Simulation summary

MnCrO3 [P-1] by r²SCAN+U (remark: the magnetic order is undecided) → maximum on-site magnetic moment 3.31 Bohr magnetons, saturation magnetization 0.00 T
CoTcO3 [R-3] by r2SCAN meta-GGA → ρ 6.41 g/cm^3, energy above the convex hull of competing phases 35 meV atom⁻¹, energy of cohesion 5.33 eV/atom
Cs3PdPb4 [Pmmn] by r2SCAN meta-GGA → ρ 6.17 g/cm^3, energy above the convex hull of competing phases 43 meV atom⁻¹, energy of cohesion 2.51 eV/atom, total density of states (TDOS) at E_F 0.28 per eV per atom
As2Te3 [R3c] by G0W0 with spin-orbit coupling → computed electronic band gap 1.50 eV; vs measured: As2Te3 (amorphous): optical gap 0.82 eV (298 K, Tauc gap)
InGaGe2Te [C2221] by r²SCAN+rVV10 → modulus of rigidity 29 GPa, modulus of elasticity in tension 74 GPa
RbBaFe3O6 [C2221] by r2SCAN meta-GGA → maximum on-site magnetic moment 3.44 Bohr magnetons, saturation magnetization 0.00 T, energy advantage of parallel spin alignment over the best alternative arrangement -508 meV per magnetic atom
K2O [Pnma] by a fit to the RPA's screening (on r²SCAN's bands) → screening parameter 1.31 Å⁻¹
Sr6ZrSe8 [Fm-3m] by r2SCAN meta-GGA → ρ 4.36 g/cm^3, energy of cohesion 4.65 eV/atom
AlGe5 [Imm2] by the RPA on formation and cohesion (on r²SCAN's orbitals) → energy of formation from the elements within the RPA 0.09 eV/atom, RPA atomization energy per atom 3.67 eV/atom
MgB2C2 [Pnnm] by a learned potential, on a structure that the potential relaxed and DFT didn't → volume of the MLFF-optimized structure without DFT optimization 9.10 Å3/atom, MLFF formation energy E_form of the MLFF-optimised structure without DFT re-optimisation -0.235 eV/atom, ML-potential decomposition energy (negative if stable, structure relaxed by the potential and not by DFT) -133 meV atom⁻¹
Mn2TiO6 [P21] by r²SCAN+U → energy gain of the most stable altermagnetic configuration over the lowest non-altermagnetic one -0.7 meV per magnetic atom
SrSnTa2O7 [Ima2] by HSE06 hybrid DFT → computed electronic band gap 1.48 eV